Simulation summary

LC-ωPBE-D3(BJ)/SMD//B3LYP-D4 gives the aqueous cleavage of the Si-H bond of SiH3-H by acid hydrolysis with H3O⁺ (3 further explicit waters, etchant at 1 mol/L, direct path with no adduct) (remark: this method missed its lab check; probably too high, as the hydronium must stay beside the bond) a reactant-complex free energy at 25 °C, referenced to the free reactants of 29.3 kJ mol⁻¹, a G(TS) − ΣG(isolated reactants) at 25 °C for Si–O formation and Si–H scission with transfer of 3 H of 131.9 kJ mol⁻¹ and a Gibbs free energy of the product complex relative to the separated reactants at 25 °C of -10.5 kJ mol⁻¹.